1. ScBi<sub>2</sub>SbTe<sub>6</sub> (Pm): rVV10 volume per atom 34 Å3/atom
2. Ac2CoCuO6 (C2/m), neutral Co vacancy, 40-atom cell: r2SCAN (remark: doubtful) cell spin magnetic moment 6.658 μB
3. Sc5CuZn4 (P4/mmm): PET-MAD-S 1.6 (machine-learned potential) compression modulus 73 GPa
4. Al7P2As5 (I-4m2), neutral Al-on-As antisite (site 2 of 3), 70-atom cell: r2SCAN+D4 calculated largest E<sub>g</sub> near the Fermi energy 0.620 eV, calculated electronic gap between occupied and empty levels 0.620 eV